First-principles data

KNaLi2Mg2Si2S8 in Pca2_1, no. 29 was studied in r²SCAN+rVV10, where its K_0 equals 30 GPa.
Sr2SiSb4 in I-42d, no. 122 was studied in r2SCAN meta-GGA, where its K_0 equals 33 GPa.
BeGaNS in Pca2_1, no. 29 was studied in r2SCAN meta-GGA, where its K_0 equals 137 GPa.
Within r2SCAN meta-GGA, GaGeO2N in C2/m, no. 12 is found to have a K_0 of 199 GPa.